DFT results

According to r2SCAN+rVV10, the ligand transfer F* + BCl3 → Cl* + BFCl2, which hands Cl to a top Sn atom (originally bonded to 5 O and 1 F) on fluorinated (110)-oriented rutile SnO2 with a surface fluorine concentration of 9.3 atoms nm⁻² (lateral cell area of 1.29 nm²) (remark: its electronic state is in doubt; sensitive to the slab's thickness) has an interatomic Cl-Sn distance in the activated complex (bond made by the reaction) of 3.07 Å, an interatomic B-F distance in the activated complex (bond made by the reaction) of 1.52 Å, a r(B-Cl) at the TS, bond broken of 1.88 Å, a r(F-Sn) at the TS, bond broken of 2.13 Å and a lower limit of the imaginary vibrational frequency at the transition state of 85 cm-1.